Formula, Space group, System, Theory, Remark, Result, experimental value
ZrSi2, Fddd, -, DFT (LDA), -, mean density of states in a window of roughly ±0.4 eV centred on E_F 0.358 states/eV per atom, -
half-Heusler MgCuBi, -, "germanium substitutional on bismuth (GeBi), on 1 of 8 sublattice sites", DFT (PBEsol), doubtful, substitution energy 0.04 eV, -
Al2NP, "R3m, rhombohedral", "neutral phosphorus-on-aluminum antisite (PAl) (4-fold site), 28-atom simulation cell", PBEsol+D3(BJ), -, net spin magnetic moment per cell 0.000 μB; highest spin magnetic moment among all atomic sites 0.000 μB, -
CuSnO2, "P4mm, tetragonal", -, r2SCAN+D3(BJ), -, calculated VBM–CBM gap 0.00 eV, -
hexagonal close-packed Zn, -, "(0001) surface plane, 16.2 Å thick layer", DFT (PBE), -, work function φ 4.16 eV, "work function 4.26 eV ((0001) face, photoelectric)"
ordered InAs0.4Sb0.6, "I-4m2, tetragonal", "(100) surface plane, 6.9 Å thick layer", DFT (PBE), -, VBM depth below vacuum 4.60 eV, -
delta-MoN, "P63mc, hexagonal", "antimony substitutional on molybdenum (SbMo) (site 2 of 2), on 1 of 16 sublattice sites", DFT (PBE), -, mean density of states in a window of roughly ±0.4 eV centred on E_F 0.473 states/eV per atom, -
SrN2, "I4/mmm, tetragonal", "(110) surface plane, 13.6 Å thick layer", PET-OMAD-S (machine-learned potential), -, surface formation energy 0.33 J/m², -
ordered Zr0.75Ti0.25O2, "I-42m, tetragonal", "neutral interstitial lithium atom (Li_{i}), 24-atom cell, chemical potentials of the pure elements", DFT (PBE), -, formation enthalpy 0.70 eV, -
ordered In0.5Ga0.5As0.75Sb0.25, "R3m, rhombohedral", -, PET-MAD-S 1.6 (machine-learned potential), without LO-TO splitting, maximum zone-center phonon frequency (no LO-TO splitting) 260 1/cm, -
L12 TiPd3, -, "zirconium substitutional on titanium (ZrTi), on 1 of 8 sublattice sites", DFT (PBE), doubtful: it includes the strain energy of another functional's geometry, substitution energy -0.66 eV, -
Be2CdZnTeSe3, Cm, -, PET-OMat-S (machine-learned potential), -, bulk elastic modulus 56 GPa, -
Ge2CO2, "I-4m2, tetragonal", "freestanding sheet, 2-layer slab", DFT (LDA), -, effective mass of electrons 0.29 m₀, -
ordered Sc0.75In0.25N, "I4/mmm, tetragonal", "neutral scandium-on-indium antisite (ScIn), 32-atom cell, chemical potentials of the pure elements", DFT (PBEsol), -, formation enthalpy -4.82 eV, -
ordered Sn0.75Si1.25GeC, "P3m1, trigonal", "neutral germanium vacancy defect (VGe) (site 4 of 4), 48-atom cell, chemical potentials of the pure elements", DFT (PBEsol), -, formation enthalpy -1.65 eV, -
HfZr3CN3, "R3m, rhombohedral", "sulfur substitutional on nitrogen (SN) (site 2 of 3), on 1 of 12 sublattice sites", r2SCAN+rVV10, -, mean density of states in a window of roughly ±0.4 eV centred on E_F 0.255 states/eV per atom, -
TaS2, "R-3m, rhombohedral", "freestanding sheet, 4-layer slab", r2SCAN+rVV10, -, mean density of states in a window of roughly ±0.2 eV centred on E_F 0.510 states/eV per atom, -
LaScCo2Te2, "P-4m2, tetragonal", -, DFT (PBE), -, volume per atom 21.2 Å³/atom, -
CaZnPI, "R3m, rhombohedral", "neutral calcium-on-zinc antisite (CaZn), 28-atom simulation cell", HSE06@PBE, -, calculated largest energy gap near the Fermi level 2.387 eV; calculated ε(lowest unoccupied) − ε(highest occupied) 2.387 eV, -
Mo3Se5Te, "Cm, monoclinic", "freestanding sheet, 2-layer slab", optB86b-vdW, doubtful, VBM depth below vacuum 4.95 eV, -
Al3Ag, "Pm-3m, cubic", "(111) surface plane, 11.6 Å thick layer", revPBE, doubtful: it includes the strain energy of another functional's geometry, surface formation energy 0.47 J/m², -
SiGe5N8, Pm, "Ce substituting for Ge (site 3 of 5), 20% Ce", DFT (PBE), -, calculated largest energy gap near the Fermi level 0.991 eV; calculated ε(lowest unoccupied) − ε(highest occupied) 0.991 eV, -
Al2Cl3F3, Fmmm, -, DFT (PBEsol), doubtful, hole conductivity effective mass (directional harmonic mean) 0.898 m₀, -
Mo3SSe4Te, "Cm, monoclinic", -, PET-OMat-S+D3(BJ) (machine-learned potential), without LO-TO splitting, maximum zone-center phonon frequency (no LO-TO splitting) 398 1/cm, -